First-principles data

Q: What does r2SCAN+rVV10 give for a (11-22)-oriented surface of trigonal Pd2Hg intermetallic [P-3m1]?
A: The electron work function is 4.7 eV.

Task: estimate the r²SCAN result for tetragonal Sc5SiS4(0 0 1) surface [I4/m].
Answer: electron work function 3.1 eV

Q: What does r²SCAN give for a (2 1 0)-oriented surface of cubic LiAu2Sn intermetallic [Fm-3m]?
A: The electron work function is 4.2 eV.

Task: estimate the r2SCAN+rVV10 result for the (212) surface of TbPbSn2 [P4/mmm].
Answer: electron work function 3.9 eV

Task: estimate the r²SCAN result for the (120) surface of MgRuN2 [Pna21].
Answer: electron work function 3.8 eV

Q: What does r²SCAN give for tetragonal magnesium niobium silicide MgNb2Si2(3 1 0) surface [P4/mbm]?
A: The electron work function is 4.0 eV.

Q: What does r²SCAN give for a (1 1 1)-oriented surface of cubic NiAl2 intermetallic [Fm-3m] (spin polarization neglected)?
A: The electron work function is 4.2 eV.

Q: What does r²SCAN give for the (103) surface of HfNb2Cu [P4/nmm]?
A: The electron work function is 4.5 eV.

Q: What does r²SCAN give for a (12-31)-oriented surface of trigonal TiMo2 intermetallic [P-3m1]?
A: The electron work function is 3.8 eV.

Q: What does r²SCAN give for the (101) surface of MnNiAs [Pnma]?
A: The electron work function is 4.1 eV.

Q: What does GGA-PBEsol give for the (11-22) surface of Hf5Si3B [P63/mcm]?
A: The electron work function is 3.9 eV.

Task: estimate the GGA-PBEsol result for the (110) surface of Ti2RuRh [Fm-3m].
Answer: electron work function 4.5 eV